DFT results

Task: estimate the LAK on r2SCAN geometries result for an H atom (of a hydroxyl; nearest O at 0.990 and 1.81 Å; its O has Ga at 1.94 Å (which has 4 O), Zn at 2.07 Å (4 O), Zn at 2.44 Å (5 O)) at interstitial H (charge -1; as a hydroxyl; nearest metals Ga at 2.4 Å, Ga at 2.5 Å, Zn at 2.5 Å, Zn at 3.2 Å and In at 3.4 Å) in InGaZnO4 (amorphous, low density, 4.75 g/cm³) (remark: such values missed their lab check, which had only other elements; a learned potential made the glass; metals trap two of the electrons, and in HSE06 such forms are almost never as stable as charge +1; includes a lasting rearrangement of the glass).
Answer: ²H QCC (C_Q) 0.222 MHz and quadrupolar asymmetry parameter ηQ 0.04